Computed values

monoclinic AuMgLiC₄ (C2) | DD-r2SCANH with spin-orbit coupling | calculated band gap E_g: 4.21 eV
rhombohedral Rh₅Ca₃As (R3̄m) | r2SCAN+rVV10 | calculated band gap E_g: 0.00 eV
rhombohedral PaOF₃ (R32) | HSE06 hybrid DFT | calculated band gap E_g: 5.53 eV
KLiSi2O5 (P21) | HSE06 hybrid DFT | calculated band gap E_g: 6.68 eV
tetragonal BiTlF₄ (I4₁/amd) | r2SCAN meta-GGA | calculated band gap E_g: 3.96 eV
orthorhombic Sr₃As₄ (Fdd2) | HSE06 hybrid DFT | calculated band gap E_g: 1.14 eV
scheelite-type lithium scandium tetrafluoride | TASK | calculated band gap E_g: 7.67 eV
monoclinic ThCu₂Sr₂Se₅ (C2/m) | HSE06 hybrid DFT | calculated band gap E_g: 1.33 eV
orthorhombic WNCl₂ (Imm2) | r2SCAN+U+rVV10 | calculated band gap E_g: 2.47 eV
cubic Pd₆GdLa (Fm3̄m) | r2SCAN meta-GGA | calculated band gap E_g: 0.00 eV
Sr2MgPoO6 (P21/c) | r2SCAN meta-GGA | calculated band gap E_g: 1.81 eV
rhombohedral potassium iodate | DD-r2SCANH with spin-orbit coupling | calculated band gap E_g: 4.62 eV [experiment: KIO3 (P1): optical gap 4.02 eV (single crystal, 298 K, optical absorption edge)]
rhombohedral Nb₃LuO₆ (R3̄) | r2SCAN meta-GGA | calculated band gap E_g: 0.00 eV
cubic Mn₄SeS₃ (P4̄3m) | HSE06 hybrid DFT | calculated band gap E_g: 3.11 eV
Ba2YPaO6 (R-3) | HSE06 hybrid DFT | calculated band gap E_g: 5.51 eV
orthorhombic Zn₃Cs₂Se₄ (Ibam) | r2SCAN+rVV10 | calculated band gap E_g: 2.90 eV